First-principles data

| Crystal | Symmetry | System | Method | Result |
|---|---|---|---|---|
| Pt4Co3Mo2 | C2/m | - | PBEsol | theoretical VBM–CBM gap 0.00 eV |
| Sn3Pb3S2Se4 | P-3m1 | (10-10) facet, thickness t = 10.9 Å | r2SCAN | mean nearest-neighbour (NN) spacing 2.777 Å; distance between the top and bottom atomic planes of the slab 9.788 Å; shortest interatomic distance d_min 2.675 Å |
| Si3As4 | P-43m | neutral As-on-Si antisite, 28-atom cell, As-rich | PET-MAD-S 1.6+D3(BJ) (machine-learned potential) | energy of formation 0.66 eV |
| Zr2TaC2N | P3m1 | B substituting for C (next to 3 Ta and 3 Zr), 1 in 8 | PET-OMat-S (machine-learned potential) | ΔE_sub 0.47 eV |